[PBEsol] Ru (P63/mmc), random substitution of ruthenium by indium, concentration of 12.0 per 100 host sites: density = 12.2 g/cm3, volume change relative to the perfect crystal with the same number of lattice sites (uncertainty at least 0.5 percentage points) = 5.5 %